DFT results

Compound  Space group  Theory  Result
MgTiTeO₆  P312  DFT-PBEsol  shear modulus (Hill average) 61.09 GPa; Young's modulus (Hill average) 157.1 GPa; elastic constant C11 269.5 GPa; elastic constant C12 126.7 GPa; elastic constant C13 58.71 GPa
ordered In₀.₅Al₁.₅NP  P3m1  DFT-HSE06  lowest optical phonon at the zone centre (negative if imaginary) 55.23 cm⁻¹